Calculated properties

compound	space group	theory	density [g/cm³]	energy above competing phases [meV/atom]	cohesive energy [eV/atom]	states at Fermi level [per eV per atom]
LiY2CoC2	P42/mnm	r2SCAN	4.62	100	5.20	0.17